Computed values

Ti9GeS16 (space group P-3m1) by r2SCAN -> average volume per atom 18.6 A^3/atom
HgSc2S4 (space group Fd-3m) by r²SCAN+rVV10 -> average volume per atom 22.2 A^3/atom